First-principles data

1. tetragonal Ag2ZnSnTe4 (space group I-4, #82), temperature: 120: Boltzmann equation in the hybrid HSE06 mean phonon thermal conductivity at 120 K from Boltzmann transport with the HSE06 hybrid functional 5.76 W/mK, lattice contribution to the thermal conductivity at 120 K, minimized over direction (Boltzmann equation, HSE06 hybrid functional) 5.55 W/mK, κL anisotropy (max/min) at 120 K from the HSE06 phonon BTE 1.06, HSE06-BTE average phonon linewidth normalized by frequency at 120 K 1.07 %, proportion of lattice thermal conductivity due to interband phonon tunnelling at 120 K (Boltzmann transport, HSE06) 0.67 %